Simulation summary

Compound  Space group  Case  Theory  Remark  Result
magnesium oxide  No. 225  O primary knock-on atom (PKA), single 81 eV recoil along [0.63 1 -0.58] in a 184-atom cell at 0 K, 6-fold Mg coordination, launched 40° from the vector to a bonded neighbour, initial line of flight passing 0.9 Å from the Mg atom 3.5 Å ahead  r2SCAN molecular dynamics  -  distance of the struck atom from its site (at 2.52 fs) 0.78 Å; distance of the struck atom from its site (at 3.62 fs) 1.11 Å; distance of the struck atom from its site (at 5.5 fs) 1.65 Å; distance of the struck atom from its site (at 8.3 fs) 2.42 Å; distance of the struck atom from its site (at 12.49 fs) 3.20 Å; distance of the struck atom from its site (at 18.54 fs) 3.94 Å
InGaAs2  -  recoiling In atom, CuAu-ordered zinc blende structure, bonded to 4 As, 144-atom cell at 0 K, kicked about 3° off [-1-1-1], 67° from pointing at a bonded neighbour, on a line that passes 2.1 Å from the As atom 4.3 Å ahead, one trajectory after a recoil of 9.09 eV  r2SCAN molecular dynamics  may be off, as a trajectory didn't conserve energy well  distance of the struck atom from its site (at 840.73 fs) 4.83 Å